Computed values

compound & symmetry & functional & remark & net spin moment [Bohr magnetons per atom] \\
\hline
Mn-Co-Zn compound Mn$_2$CoZn & No. 99 & DFT-r2SCAN & - & 2.2 \\
LaPrPt$_4$Sc$_2$Zn$_2$ & No. 21 & DFT-r2SCAN & - & 0.2 \\
Mg4IrMn & I422 & DFT-r2SCAN & - & 0.7 \\
manganese palladium carbide (Mn$_3$PdC) & No. 221 & rSCAN & not the ground state & 2.3 \\